Computed values

## PtZn2SrGe (I4mm, No. 107)
DFT-HSE06 results
average volume per atom: 20.2 Å^3/atom

## AlMgLiO3 (Imm2, No. 44)
DFT-HSE06 results
calculated minimum vertical band gap: 7.091 eV

## manganese mononitride (P-62m, No. 189)
DFT-HSE06 results
remark: doubtful
formation energy: 0.15 eV/atom

## Cd6TiO8 (Fm-3m)
LDA+U results
B_0: 147 GPa

## InGeGaTe3 (P3m1)
vdW-DF3-opt1 results
average volume per atom: 27.1 Å^3/atom

## AuAgBr2Cl2 (P-1, No. 2), (001) in-plane biaxial strain of -1.5%
PET-MAD-S 1.6+D3(BJ) (machine-learned potential) results
energy relative to the unstrained structure: 0.787 meV/atom
average in-plane normal stress (+ tensile, − compressive): -0.338 GPa

## TaLaBa2O6 (C2/m, No. 12), (001) in-plane biaxial strain of -1%
DFT-PBEsol results
average volume per atom: 15.7 Å^3/atom

## Ca3STe2 (P-3m1, No. 164)
evGW0@r²SCAN results
calculated minimum vertical band gap: 4.037 eV